Simulation summary

| compound | case | theory | remark | zirconium 3d5/2 core-electron binding energy shift (ΔCEBE) from the same level in the substrate [eV] | initial-state contribution to the Zr 3d5/2 core-level shift relative to the substrate peak [eV] | final-state contribution to the Zr 3d5/2 core-level shift relative to the substrate peak [eV] |
|---|---|---|---|---|---|---|
| bare (-111) surface of monoclinic ZrO2 | surface Zr atom (bonded to 6 O, and to F and C of the adsorbate; 1.2 Å below the adsorbate-free surface's top heavy atom) beside reacted hexafluorobutadiene (split into C4F4 (on O and Zr) and 2 × F (on Zr)), coverage 0.75 per nm² | r2SCAN ΔSCF on r2SCAN+rVV10 geometries | its lab check passed, but had no case like this; other products may be lower; less sure for a transition metal in a compound | 0.03 | -0.01 | 0.04 |